Simulation summary

Crystal	Symmetry	Functional	Result
rubidium magnesium protactinium sulfide Rb3MgPa3S8	R-3m	HSE06	calculated band gap 0.00 eV
intermetallic YScRh	Pnma	r²SCAN	interband ε2 (0.5 eV) 56; interband ε2 (0.75 eV) 36; interband ε2 (1 eV) 28; interband ε2 (1.25 eV) 27; interband ε2 (1.5 eV) 25; interband ε2 (2 eV) 16
vanadium molybdenum sulfide V3MoS6	P6322	r²SCAN	bulk over shear modulus 1.15; longitudinal sound speed 6.63 km/s; transverse sound speed 4.21 km/s; mean sound speed 4.62 km/s; Debye temperature 544 K; minimum lattice thermal conductivity 1.3 W/(m K)
3R-LiTiS2	R-3m	r²SCAN	interband ε2 (3 eV) 6.6; interband ε2 (5 eV) 9.4